DFT results

monoclinic ordered Sn0.5Ge0.5O2 (C2/m) / PBEsol / mean atomic volume 20 Å³/atom